Calculated properties

reaction of SiHCl3 with CH3C(O)OH to form SiCl3OC(CH3)(O) and H2 in the gas phase by ωB97M-V//ωB97X-D3(BJ) → Eckart transmission coefficient for the highest-energy transition state at 100 °C 1.6, Eckart transmission coefficient for the highest-energy transition state at 200 °C 1.3, Eckart transmission coefficient for the highest-energy transition state at 300 °C 1.2, Eckart transmission coefficient for the highest-energy transition state at 400 °C 1.1
the gas-phase oxidative addition Pt(CH2CHCH2)2 + SiHCl3 → PtH(CH2CHCH2)2(SiCl3) by ωB97M-V//ωB97X-D3(BJ) → Eckart transmission coefficient for the highest-energy transition state at 100 °C 1, Eckart transmission coefficient for the highest-energy transition state at 200 °C 1, Eckart transmission coefficient for the highest-energy transition state at 300 °C 1, Eckart transmission coefficient for the highest-energy transition state at 400 °C 1
bimolecular metathesis of gaseous SiH(CH3)2(N(CH3)2) and BH3 to gaseous SiH2(CH3)(N(CH3)2) and BH2CH3 by ωB97M-V//ωB97X-D3(BJ) → Eckart transmission coefficient for the highest-energy transition state at 100 °C 1.1, Eckart transmission coefficient for the highest-energy transition state at 200 °C 1, Eckart transmission coefficient for the highest-energy transition state at 300 °C 1, Eckart transmission coefficient for the highest-energy transition state at 400 °C 1
reaction of SiCl(CH3)3 with HI to form SiClI(CH3)2 and CH4 in the gas phase by ωB97M-V//ωB97X-D3(BJ) → Eckart transmission coefficient for the highest-energy transition state at 100 °C 1, Eckart transmission coefficient for the highest-energy transition state at 200 °C 1, Eckart transmission coefficient for the highest-energy transition state at 300 °C 1, Eckart transmission coefficient for the highest-energy transition state at 400 °C 1
reaction of HfCl2I2 with HI to form HfClI3 and HCl in the gas phase by ωB97M-V//ωB97X-D3(BJ) → Eckart transmission coefficient for the highest-energy transition state at 100 °C 1.2, Eckart transmission coefficient for the highest-energy transition state at 200 °C 1.1, Eckart transmission coefficient for the highest-energy transition state at 300 °C 1.1, Eckart transmission coefficient for the highest-energy transition state at 400 °C 1.1
the gas-phase protolysis MoI4 + H2O2 → Mo(OOH)I3 + HI by ωB97M-V//ωB97X-D3(BJ) → Eckart transmission coefficient for the highest-energy transition state at 100 °C 1.5, Eckart transmission coefficient for the highest-energy transition state at 200 °C 1.3, Eckart transmission coefficient for the highest-energy transition state at 300 °C 1.2, Eckart transmission coefficient for the highest-energy transition state at 400 °C 1.2
gas-phase protolysis Pt(MeCp)(CH3)2I + HI → Pt(MeCp)(CH3)I2 + CH4 by ωB97M-V//ωB97X-D3(BJ) → Eckart transmission coefficient for the highest-energy transition state at 100 °C 2.1, Eckart transmission coefficient for the highest-energy transition state at 200 °C 1.6, Eckart transmission coefficient for the highest-energy transition state at 300 °C 1.3, Eckart transmission coefficient for the highest-energy transition state at 400 °C 1.2
the gas-phase ligand exchange SiH2ICH2CH3 + Zn(C2H5)2 → SiH2(CH2CH3)2 + Zn(C2H5)I by ωB97M-V//ωB97X-D3(BJ) → Eckart transmission coefficient for the highest-energy transition state at 100 °C 1, Eckart transmission coefficient for the highest-energy transition state at 200 °C 1, Eckart transmission coefficient for the highest-energy transition state at 300 °C 1, Eckart transmission coefficient for the highest-energy transition state at 400 °C 1
gas-phase protolysis SiH(N(CH3)2)3 + HCOOH → Si(N(CH3)2)3(OCHO) + H2 by ωB97M-V//ωB97X-D3(BJ) → Eckart transmission coefficient for the highest-energy transition state at 100 °C 1.1, Eckart transmission coefficient for the highest-energy transition state at 200 °C 1.1, Eckart transmission coefficient for the highest-energy transition state at 300 °C 1, Eckart transmission coefficient for the highest-energy transition state at 400 °C 1
the gas-phase oxidative addition Cu(hfac) + CH3OH → CuH(CH3O)(hfac), hfac: hexafluoroacetylacetonate by ωB97M-V//ωB97X-D3(BJ) → Eckart transmission coefficient for the highest-energy transition state at 100 °C 1, Eckart transmission coefficient for the highest-energy transition state at 200 °C 1, Eckart transmission coefficient for the highest-energy transition state at 300 °C 1, Eckart transmission coefficient for the highest-energy transition state at 400 °C 1